Calculated properties

Formula	Case	Method	Remark	¹⁷O quadrupole coupling constant (C_Q) [MHz]
amorphous InGaZnO4 (a-InGaZnO4)	O atom (bonded to 1 In, 1 Ga and 2 Zn at 1.87 to 2.12 Å), pristine, quenched model 6	LAK on r²SCAN geometries	such values missed their lab check; a learned potential made the glass	3.20